Cl-decorated bcc W Σ11(113)[1-10] symmetric tilt GB, interstitial, 3.0 solute atoms/nm² by r²SCAN (remark: the solute changed the boundary's structure) -> shortest Cl-W distance 2.31 Å, Bader charge of the Cl solute -0.95 e, expansion normal to the boundary, relative to the clean one 0.37 Å